First-principles data

| formula | symmetry | functional | result |
|---|---|---|---|
| La5Zn | P4/mmm | r2SCAN | field gradient's asymmetry (Zn) 0.00 |
| Pd2PtZn8 | C2/m | r2SCAN | field gradient's asymmetry (Pd) 0.22; field gradient Vzz (Pt) -7.08 ×10²¹ V/m²; field gradient's asymmetry (Pt) 0.10 |